Calculated properties

Q: What does hybrid DFT (HSE06) give for an In-on-Hf substitution (In(Hf)) in m-hafnium(IV) oxide (in its lowest form at each charge) (remark: not checked against measurements)?
A: The ΔE_form at ε_vol = -1.5% (hydrostatic), q = -1, EF at VBM is 76 meV, the ΔE_form at ε_vol = +1.5% (hydrostatic), q = -1, EF at VBM is -64 meV, the strain-induced shift in formation energy under -2% in-plane biaxial strain on (001), q = -1, EF = E_VBM is 172 meV, the strain-induced shift in formation energy under +2% in-plane biaxial strain on (001), q = -1, EF = E_VBM is -142 meV, the formation energy relative to the unstrained crystal at -1% strain under [100] uniaxial stress, charge -1, Fermi energy at the valence band edge is 54 meV and the formation energy relative to the unstrained crystal at +1% strain under [100] uniaxial stress, charge -1, Fermi energy at the valence band edge is -55 meV.

Task: estimate the hybrid DFT (HSE06) result for Ag on a lattice site (Ag(Si)) in elemental silicon (Si) (in its lowest form at each charge) (remark: the spin is unsure).
Answer: ΔE_form at ε_vol = -1.5% (hydrostatic), q = +1, EF at VBM 52 meV, ΔE_form at ε_vol = +1.5% (hydrostatic), q = +1, EF at VBM -54 meV, formation energy relative to the unstrained crystal at -2% biaxial strain in the (001) plane, most stable orientation, defect charge +1, Fermi energy at the valence band edge 64 meV, formation energy relative to the unstrained crystal at +2% biaxial strain in the (001) plane, most stable orientation, defect charge +1, Fermi energy at the valence band edge -70 meV, strain-induced shift in formation energy for the lowest-energy defect orientation, uniaxial stress along [110], -1% strain, q = +1, EF = E_VBM 26 meV and strain-induced shift in formation energy for the lowest-energy defect orientation, uniaxial stress along [110], +1% strain, q = +1, EF = E_VBM -14 meV

Q: What does hybrid DFT (HSE06) give for a Cl-on-C substitution (Cl(C)) in 3C-carborundum [F4̄3m] (in its lowest form at each charge) (remark: not checked against measurements)?
A: The ΔE_form at ε_vol = -1.5% (hydrostatic), q = +3, EF at VBM is 229 meV, the ΔE_form at ε_vol = +1.5% (hydrostatic), q = +3, EF at VBM is -226 meV, the strain-induced shift in formation energy under -2% in-plane biaxial strain on (001), q = +3, EF = E_VBM is 648 meV, the strain-induced shift in formation energy under +2% in-plane biaxial strain on (001), q = +3, EF = E_VBM is 36 meV, the formation energy relative to the unstrained crystal at -1% strain under [110] uniaxial stress, charge +3, Fermi energy at the valence band edge is 312 meV and the formation energy relative to the unstrained crystal at +1% strain under [110] uniaxial stress, charge +3, Fermi energy at the valence band edge is 12 meV.

Q: What does hybrid DFT (HSE06) give for Mg on Al's site next to a vacancy of N in wurtzite AlN [P63mc] (in its lowest form at each charge) (remark: not checked against measurements)?
A: The ΔEf (q = 0) at a hydrostatic volume change ΔV/V0 = -1.5% is 48 meV, the ΔEf (q = 0) at a hydrostatic volume change ΔV/V0 = +1.5% is -58 meV, the E_form(ε_biax = -2%) − E_form(ε_biax = 0), (001) plane, q = 0 is 102 meV, the E_form(ε_biax = +2%) − E_form(ε_biax = 0), (001) plane, q = 0 is -182 meV, the change in defect formation energy at -1% strain under uniaxial stress along [100] for charge state 0, most favorable orientation is 17 meV and the change in defect formation energy at +1% strain under uniaxial stress along [100] for charge state 0, most favorable orientation is -31 meV.

Task: estimate the hybrid DFT (HSE06) result for the complex formed by a C-on-Al substitution and a N-on-O substitution (C(Al)–N(O)) in α-aluminum(III) oxide [R3̄c] (in its lowest form at each charge) (remark: not checked against measurements).
Answer: ΔE_form at ε_vol = -1.5% (hydrostatic), q = -2, EF at VBM 259 meV, ΔE_form at ε_vol = +1.5% (hydrostatic), q = -2, EF at VBM -266 meV, strain-induced shift in formation energy under -2% in-plane biaxial strain on (001), q = -2, EF = E_VBM 330 meV, strain-induced shift in formation energy under +2% in-plane biaxial strain on (001), q = -2, EF = E_VBM -872 meV, strain-induced shift in formation energy for the lowest-energy defect orientation, uniaxial stress along [100], -1% strain, q = -2, EF = E_VBM 1 meV and strain-induced shift in formation energy for the lowest-energy defect orientation, uniaxial stress along [100], +1% strain, q = -2, EF = E_VBM -186 meV